Simulation summary

At the transition-state theory on RPBE//r2SCAN+rVV10 level, the etch step (*Ge)SiH2Cl + HF(g) + H2O(g) → *GeH + H2O(g) + SiH2ClF(g) (HF breaking the last Si-Ge back bond, with H2O as the proton's relay) on Ge(111):H (1 H per top Ge) (1.25 nm² cell) (remark: r2SCAN+rVV10 missed its lab check on barriers) shows a decadic logarithm of the barrier-crossing rate constant in s⁻¹ from the adsorbed state at 25 °C of -6.8.
At the LAK ΔSCF on r2SCAN geometries level, an In atom (with a share of the trapped electrons; neighbours O at 2.11, 2.20, 2.21 and 2.27 Å; nearest metal In at 3.02 Å; 3.26 Å from the defect) at interstitial H (charge -1; as a hydroxyl; nearest metals Zn at 2.4 Å, Zn at 2.5 Å, Ga at 2.9 Å, Ga at 3.2 Å and In at 3.3 Å) in amorphous oxide with a metal composition of In:Ga:Zn = 3:1:2 (remark: not checked against measurements; a learned potential made the glass; it may ionize in a larger cell; metals trap two of the electrons, and in HSE06 such forms are almost never as stable as charge +1; includes a lasting rearrangement of the glass; without the cell's charged background, about 0.2 eV higher per unit of positive charge) shows an EB(In 3d) − ⟨EB(In 3d, defect-free film)⟩ of -0.49 eV.